Calculated properties

formula, symmetry, system, theory, remark, result
HfAl2O5 in the amorphous state, -, "reaction Hf-O + H2 → Hf-H + H-O of one molecule with one Hf-O bond, one site picked for a low TS, d(Hf–O) = 2.09 Å, CN(attacked Hf) = 6 O, CN(leaving O) = 2 Al + 1 Hf, angles to the bond at O = 99°, 111°", rev-vdW-DF2 on r2SCAN+rVV10 geometries, "barely checked against measurements; a learned potential made the glass; other bonds change too; probably about 0.2 eV too low, to judge by coupled cluster on molecules; the search is unsure in glasses with a metal; includes the molecule's move from another atom, where it may react more easily; the attacked bond doesn't fully break", activation barrier (from the molecule's lowest state beside the bond) 0.41 eV
amorphous oxide with a metal composition of In:Ga:Zn = 4:2:3, -, "O atom (neighbours Ga at 1.84 Å (which has 3 O), In at 2.17 Å (6 O), In at 2.19 Å (6 O), Zn at 2.49 Å (5 O); 2.72 Å from the defect) at an O vacancy holding one H (charge 0; as H on metal; the missing O was bonded to 1 In, 1 Ga and 2 Zn; nearest metals Zn at 1.8 Å, Ga at 1.9 Å, Zn at 2.1 Å, In at 2.6 Å and Zn at 3.3 Å)", DFT-r2SCAN, not checked against measurements; a learned potential made the glass; it may ionize in a larger cell; this form is never the stable one in HSE06, isotropic ¹⁷O hyperfine coupling -72.8 MHz; principal ¹⁷O hyperfine value (smallest in size) -65.3 MHz; principal ¹⁷O hyperfine value (middle in size) -65.5 MHz; principal ¹⁷O hyperfine value (largest in size) -87.4 MHz
amorphous oxide with a metal composition of In:Ga:Zn = 10:1:1, -, "O atom (bonded to 2 In, 1 Ga and 1 Zn; 2.99 Å from the defect) at an O vacancy with one H 2.5 Å away (charge -1; as H on metal; the missing O was bonded to 3 In and 1 Ga; the metals nearest to the vacant site are Ga at 1.6 Å, In at 2.1 Å, In at 2.2 Å, In at 2.4 Å and In at 3.6 Å)", HSE06 on r2SCAN geometries, "such values missed their lab check; a learned potential made the glass; the structure isn't a minimum in HSE06; metals trap two of the electrons, and in HSE06 such forms are almost never as stable as charge +1", quadrupole coupling C_Q of ¹⁷O -2.44 MHz
Ga2O3 in the amorphous state, -, "O atom (neighbours Ga at 1.84 Å (which has 5 O), Ga at 1.93 Å (5 O), Ga at 1.94 Å (5 O)), undefected host, quenched structure no. 5, broadening width 1 eV, energies corrected to reproduce the experimental peak in ZnO", r2SCAN with half a core hole, not checked against measurements; a learned potential made the glass, peak cross-section of the O K-edge absorption (1st of 3 peaks) 1.05 Mb; peak cross-section of the O K-edge absorption (2nd of 3 peaks) 0.93 Mb; peak cross-section of the O K-edge absorption (3rd of 3 peaks) 0.80 Mb
W2C, P-31m, "Re migration by the vacancy mechanism, on W's site, paired with a vacancy of W, rich limits set by the pure elements or spontaneous vacancies, ignoring other compounds", optB86b-vdW on r2SCAN geometries, the same calculation in r2SCAN missed its lab check; diffusion in real samples may be far faster, activation energy of diffusion with equilibrium vacancies (W-rich) 4.16 eV; activation energy of diffusion with equilibrium vacancies (C-rich) 4.08 eV
interstitial O near the interface of amorphous HfO2 on amorphous SiO2, -, "6.0 Å into the amorphous HfO2 from interface 1, bonded to 2 O at charge +2, bonded to 3 Hf at charge -2", HISS, one site in one model; includes a wider rearrangement of the stack; the defect moves or rebonds away from this site; not converged with the cell's size; its depth differs with its charge; the same calculation in HSE06 missed its lab check, transition level above valence band of amorphous HfO2 (0/-2) 1.99 eV
niobium disilicide (NbSi2), P6_222, "vacancy-mediated migration of Mo, substituting for Nb, as a complex with a vacant Nb site", DFT-r2SCAN, -, Bader charge of Mo (in the lowest state) 0.24 e; magnetic moment of Mo (in the lowest state) 0 μB; relaxation volume (in the lowest state) -8.6 Å³; shortest Mo-Si distance (in the lowest state) 2.56 Å; shortest Mo-Nb distance (in the lowest state) 3.23 Å
HfO2, Pca21, "Ti on Hf's site, charge +2, spin 1, about C1 symmetry, nucleus: O with 2 Hf at 2.17 to 2.28 Å, 1 Ti at 2.25 Å and 1 O at 2.49 Å, with the most spin", r2SCAN on HSE06 geometries, "a lower, rearranged state exists; the electron may be partly the host's own", quadrupole coupling eQVzz/h of ¹⁷O -12.2 MHz; net spin on the atom (in its Voronoi cell) 0.763 electrons
alpha-germanium, -, "point defect Mn_Ge, at the measured lattice, charge -1, spin 2, about Cs symmetry, nucleus: Ge with 4 Ge at 2.43 to 2.45 Å, 4.04 Å from the atom with the most spin", DD-PBE0 on HSE06 geometries, the isotropic part lacks core polarization, isotropic ⁷³Ge hyperfine coupling a -4.49 MHz; axial ⁷³Ge hyperfine coupling b (A∥ = a + 2b) -0.17 MHz
θ-aluminium oxide, C2/m, "H_i-Si_Al associate, net charge +1, electron spin 1/2, host Al site with 4 bonds to O averaging 1.77 Å, symmetry close to C1", r2SCAN on HSE06 geometries, this charge is never the stable one, net spin on all the Al atoms 0.05 electrons; net spin on all the H atoms 0.47 electrons; net spin on all the O atoms 0.43 electrons; net spin on all the Si atoms 0.05 electrons
ligand redistribution MoI4(g) + SiH(CH3)3(g) → MoHI3(g) + SiI(CH3)3(g), -, -, transition-state theory with Eckart tunneling on PBE0-D3(BJ)//ωB97X-D3(BJ), not checked against measurements, "log10 of the rate constant in cm³ molecule⁻¹ s⁻¹ (100 °C, high-pressure limit) -23.5; log10 of the rate constant in cm³ molecule⁻¹ s⁻¹ (200 °C, high-pressure limit) -21.6; log10 of the rate constant in cm³ molecule⁻¹ s⁻¹ (300 °C, high-pressure limit) -20.4; log10 of the rate constant in cm³ molecule⁻¹ s⁻¹ (400 °C, high-pressure limit) -19.5"
β-phase PbF2(111), -, "reaction Pb(NH3)2* + 2 F* → Pb vacancy + PbF2(NH3)2(g) at a top Pb atom (originally bonded to 7 F), A = 1.35 nm² per surface cell", HSE06-D3(BJ)//r2SCAN+rVV10, not checked against measurements; a state may be metastable; the vacancy's form may be peculiar to r2SCAN+rVV10, desorption energy of the etch product 2.59 eV
surface reaction Si2H6_ad → SiH3SiH2_ad + H_ad on Si-terminated TaSi2(10-12) in the presence of 15.7 coadsorbed F per nm², -, lateral cell area: 1.53 nm², r2SCAN+rVV10//rev-vdW-DF2, the same calculation in rev-vdW-DF2 missed its lab check on clean surfaces' barriers; the layer has a lower arrangement that the search missed; the surface itself rearranges; counts from the reactant's rearranged layer; the search may have missed a lower arrangement of the layer; may include a further rebuilding of the surface; it binds differently on the clean surface; the clean surface's value is doubtful, "energy of the transition state less that on the clean surface, both relative to the gas 1.68 eV"
"initially bare amorphous InGaZnO4, after adsorbing 12.0 HBr per nm²", -, 1.16 nm² cell, r2SCAN+rVV10, "a rebuilt layer, which a real surface needn't reach; one patch of a glass that a learned potential made", mean Bader charge before the modification (surface Zn bonded to 1 Br of the added atoms) 1.28 e; mean Bader charge after the modification (surface Zn bonded to 1 Br of the added atoms) 1.33 e; mean length of the intact back bonds to O before the modification (surface Zn bonded to 1 Br of the added atoms) 1.866 Å; mean length of the intact back bonds to O after the modification (surface Zn bonded to 1 Br of the added atoms) 2.107 Å
F out-diffusion at the Si/Ti-terminated TiSi(210) surface, -, "axes b < c < a, the most weakly bound atom of an adsorbed layer of 5.1 F atoms/nm² (5 per cell), with the others left on the surface, from its most stable site 2.15 to 4.3 Å deep to that up to 2.15 Å deep", rev-vdW-DF2 + harmonic transition-state theory, not checked against measurements, log10 of the rate constant in s⁻¹ (200 °C) 3.6; log10 of the rate constant in s⁻¹ (300 °C) 5.3; log10 of the rate constant in s⁻¹ (400 °C) 6.4
amorphous Ga-Zn-O with Ga:Zn = 1:1, -, "Ga atom (neighbours O at 1.88, 1.88, 1.89 and 1.95 Å; nearest metal Zn at 3.02 Å; 2.27 Å from the defect) at an O vacancy (charge +2; the missing O was bonded to 1 Ga and 2 Zn; nearest metals Ga at 2.3 Å, Zn at 2.4 Å, Zn at 2.9 Å, Ga at 2.9 Å and Ga at 3.1 Å)", DFT-r2SCAN, "not checked against measurements; a learned potential made the glass; without the cell's charged background, about 0.2 eV higher per unit of positive charge; with the core hole its sign may differ", initial-state Ga 1s binding-energy shift (relative to its element's mean in the defect-free film) 1.18 eV; initial-state Ga 1s binding-energy shift (relative to the same atom without the defect) 1.33 eV
reaction Al(CH3CH(CH2)CH3)3* → Al(CH3CH(CH2)CH3)2* + CH3CH(CH2)CH3* on Al/Ni-terminated NiAl(110) precovered with 1.2 iPr-amd per nm², -, "1.64 nm² cell, iPr-amd: N,N'-diisopropylacetamidinate", RPBE//rev-vdW-DF2, getting through the layer probably has a higher barrier; it binds differently on the clean surface, "energy of the transition state less that on the clean surface, both relative to the gas 2.07 eV"
ferroelectric lithium metatantalate, -, point defect Hf_Ta, DFT-HSE06, -, "distance from the Hf atom to its nearest neighbour, O (charge +1) 1.99 Å; displacement of the Hf atom from the lattice site (charge +1) 0.13 Å"
MoO2I2* → MoOI2* + O* on Mo(321) precovered with 5.4 Al/nm², -, lateral cell area: 1.11 nm², optB88-vdW//rev-vdW-DF2, the same calculation in rev-vdW-DF2 missed its lab check on clean surfaces' barriers, "energy of the transition state relative to the gas-phase reactant -5.59 eV; energy of the transition state less that on the clean surface, both relative to the gas 1.15 eV"
CuAu-ordered Ga0.5Al0.5As, -, "point defect Ce_Ga, atomically ordered alloy, each species in equilibrium with its pure elemental phase", r2SCAN with HSE06 band edges, not checked against measurements, formation energy with Fermi level in mid gap 0.01 eV; most stable charge with Fermi level in mid gap 0.00 e
neutral Si–N hydrolysis of Si(NH2)3-NH2 (Si3N4 cluster model) in water, -, "1 further explicit water, in pure water, an alternative to the lowest path found, associative path", LC-ωPBE-D3(BJ)/SMD//B3LYP-D4, this method missed its lab check; ωB97M-V's Si-N barriers are far below those from measured etch rates, Gibbs energy barrier at 25 °C (largest rise from the reactants or any minimum reached first) 91.3 kJ/mol
aqueous H2O2/HF oxidation of the corner SiH-Si bond on an H-terminated Si10 cage representing Si(111), -, "3 extra explicit H2O, preassociated etchant at 1 mol/L, concerted oxidation", PBE0-D3(BJ)/SMD//B3LYP-D4, this method missed its lab check, "Gibbs energy barrier at 25 °C (largest rise from the reactants or any minimum reached first) 117.0 kJ/mol; log10 of the Eyring rate per bond in s⁻¹ (25 °C, 1 mol/L of preassociated etchant) -7.7"
amorphous In-Zn-O with In:Zn = 1:5, -, "O atom (bonded to 2 In and 2 Zn; 3.89 Å from the defect) at interstitial H (charge -1; as a hydroxyl; nearest metals Zn at 2.4 Å, Zn at 2.4 Å, In at 2.6 Å, Zn at 2.7 Å and In at 2.9 Å)", DFT-r2SCAN, "not checked against measurements; a learned potential made the glass; it may ionize in a larger cell; metals trap two of the electrons, and in HSE06 such forms are almost never as stable as charge +1; without the cell's charged background, about 0.2 eV higher per unit of positive charge; with the core hole its sign may differ", initial-state O 1s binding-energy shift (relative to its element's mean in the defect-free film) 0.33 eV; initial-state O 1s binding-energy shift (relative to the same atom without the defect) 0.20 eV
clean MgO(100) after replacing O with 2 F at 11.4 nm⁻², -, "recoil ejection of Mg from the surface, single recoil event of 15.9 eV, Mg knocked outward at 0° to the surface normal, starting 0.45 Å below the highest atom, 5 Mg-F bonds to the substrate, 1.41 nm² supercell at 0 K", r2SCAN molecular dynamics, -, gain in potential energy (at 44.31 fs) 10.52 eV; gain in potential energy (at 53.59 fs) 10.93 eV; gain in potential energy (at 66.15 fs) 11.76 eV; gain in potential energy (at 80.01 fs) 12.41 eV; gain in potential energy (at 92.56 fs) 12.65 eV
α-cristobalite SiO2(101) with 4.9 single silanols per nm², -, "band of the O-H stretch of weakly hydrogen-bonded OH bonded to Si (one mode per cell) at the reacting site before the step O-SiH2I* + H2O → O-SiH2(OH)* + HI (earlier: SiH2I2 binds at O-H and loses I as HI), 1.6 nm² cell", r2SCAN+rVV10, not checked against measurements, "infrared intensity (per cell, field normal to the surface) 130 km/mol"
"ZrO2(-111) (monoclinic, clean surface)", -, "surface Zr atom (bonded to 6 O, and to Cl of the adsorbate; 0.8 Å below the adsorbate-free surface's top heavy atom; one of 3 alike) beside the adsorbed product of the step SiCl3* → SiCl2* + Cl* (earlier: Si2Cl6 dissociates at its bond to SiCl3; SiCl3 = trichlorosilyl), adsorbate coverage of 0.75 per nm²", HSE06 ΔSCF on r2SCAN+rVV10 geometries, "its lab check passed, but had no case like this; its calibration, in a metal, may not carry over; the product may have lower forms; less sure for a transition metal in a compound", "core-level Zr 3d5/2 binding energy (from the vacuum level of the adsorbate-free surface, calibrated to one measured line) 186.64 eV"
IrO2, P42/mnm, "interstitial P, under 1 bar each of PH3 and H2, if no compound forms", DFT-r2SCAN, not checked against measurements, log10 of the solubility in P atoms per host atom (100 °C) -22.2; log10 of the solubility in P atoms per host atom (400 °C) -12.3; log10 of the solubility in P atoms per host atom (800 °C) -7.5
amorphous InGaZnO4 with an amorphous Al2O3 overlayer, -, O atom (bonded to 2 Al at 1.77 to 1.79 Å and 1 In at 2.01 Å; bonded to the added In; 0.7 Å into the amorphous Al2O3 from the interface) at In on Al's site (charge 0; 1.4 Å into the amorphous Al2O3 from the interface) in a stack, PBEsol ΔSCF on HSE06 geometries, atoms' shifts narrowly missed their lab check; one small model of the interface; includes a wider rearrangement of the stack; atoms move off their sites, core-level O 1s binding-energy shift (relative to the same atom without the defect) -0.17 eV; initial-state part of the O 1s shift (relative to the same atom without the defect) 0.13 eV; final-state (screening) part of the O 1s shift (relative to the same atom without the defect) -0.30 eV
reaction [TiO(C2H3O2)2(H2O)2](aq) ⇌ [Ti(C2H3O2)2(OH)3]⁻(aq) + H⁺(aq), -, "ligand, in any protonation state: acetate", ωB97M-V/SMD//B3LYP-D4 with 12 explicit outer waters, this method missed its lab check; the method's mean absolute error on like measurements is 1.6 log units, pKa at 25 °C 5.2; standard Gibbs energy of reaction at 25 °C 29.6 kJ/mol
amorphous oxide with a metal composition of In:Ga:Zn = 2:3:1, -, "Ga atom (bonded to 4 O; 3.40 Å from the defect) (the lower in coupling of 2 such) at an O vacancy holding one H (charge -1; as H on metal; the missing O was bonded to 2 In, 1 Ga and 1 Zn; nearest metals In at 2.1 Å, Zn at 2.1 Å, Ga at 2.3 Å, In at 2.9 Å and Ga at 3.4 Å)", DFT-r2SCAN, "such values missed their lab check; a learned potential made the glass; it may ionize in a larger cell; metals trap two of the electrons, and in HSE06 such forms are almost never as stable as charge +1", quadrupole coupling C_Q of ⁷¹Ga -13.2 MHz; field-gradient asymmetry η 0.73
ligand redistribution SnH2Cl2(g) + BH3(g) → SnH3Cl(g) + BH2Cl(g), -, -, ωB97X-D3(BJ), -, "activation entropy at 298 K and 1 bar (from separated reactants, singlet path) -144.4 J/(mol K); zero-point contribution to the activation enthalpy (from separated reactants, singlet path) 12.4 kJ/mol"
gaseous P(OEt)2, -, name: diethoxophosphorus, G0W0@ωB97X-D3(BJ)//ωB97X-D3(BJ), not checked against measurements, "binding energy of occupied level 7 (counted from the highest, with levels of like energy grouped) 12.4 eV; binding energy of occupied level 8 (counted from the highest, with levels of like energy grouped) 12.9 eV; binding energy of occupied level 9 (counted from the highest, with levels of like energy grouped) 13.4 eV; binding energy of occupied level 10 (counted from the highest, with levels of like energy grouped) 13.9 eV; binding energy of occupied level 11 (counted from the highest, with levels of like energy grouped) 14.5 eV; binding energy of occupied level 12 (counted from the highest, with levels of like energy grouped) 14.7 eV"